ordered Mg0.25Zn0.75S in P-43m, no. 215 by AFQMC on cohesion (against r2SCAN+rVV10) -> AFQMC correction to the cohesive energy -0.14 eV per atom
Cu2MgSiSeS3 in Pmn21, no. 31 by DFT (r2SCAN) -> formation energy from the elements -0.79 eV per atom